Computed values

Crystal & Symmetry & Theory & Resistivity at 300 K [μΩ cm] \\
\hline
MgIrAgIn & F-43m & DFT-r2SCAN & 9 \\